| Crystal | Symmetry | System | Theory | Remark | Top optical phonon [cm⁻¹] |
|---|---|---|---|---|---|
| ScSI | R-3m | - | optB88-vdW | without LO-TO splitting | 312 |
| AgGa2BiTe2 | I-4m2 | - | DFT-r2SCAN | without LO-TO splitting | 212 |
| Sr3Bi2Se6 | R-3m | [1-100] axis strained by -1.5%, remaining dimensions unchanged | MACE-MPA-0+D3(BJ) (machine-learned potential) | without LO-TO splitting | 199 |
| NbV2C2 | R-3m | - | DFT-PBEsol | without LO-TO splitting | 644 |
| Zr4Nb4Al3Ga | Amm2 | - | PET-OMAD-S (machine-learned potential) | without LO-TO splitting | 335 |
| Li2SnBr6 | R-3 | at 4 GPa | r2SCAN+D3(BJ) | without LO-TO splitting | 322 |
| VNbWC3 | I4mm | - | PET-MAD-S 1.6 (machine-learned potential) | without LO-TO splitting | 719 |
| CsY2TlSe4 | P-6m2 | - | DFT-HSE06 | without LO-TO splitting | 230 |